DFT results

The band of the torsion of OH bonded to Si (one mode per cell) at the reacting site after the step Hf-O-H* + AlMe3 → Hf-O-AlMe2* + CH4 (earlier: HfCl4 binds at O-H and loses Cl as HCl, then H2O replaces the grafted group's Cl with OH, releasing HCl (three times)) on hydroxylated α-cristobalite SiO2(101) (single silanols, 4.9 OH/nm²) (1.6 nm² cell) was studied in r²SCAN+rVV10 (remark: the product may have lower forms), where its weight of the assigned motion in the band equals 58 %.

The band of the symmetric Hf-O stretch of OH bonded to two Hf (mixed with the bend of OH bonded to two Hf; Hf-O stretch of OH bonded to two Hf; 2 modes per cell) at the reacting site before the step O-H* + O-HfCl3* → (O)2HfCl2* + HCl (earlier: HfCl4 binds at O-H and loses Cl as HCl) on hydroxylated monoclinic HfO2(-111) slab carrying 2.3 bridging and 2.3 terminal OH groups per square nanometer (1.3 nm² cell) was studied in r²SCAN+rVV10 (remark: less sure, as it couples to atoms that were held), where its weight of the assigned motion in the band equals 49 %.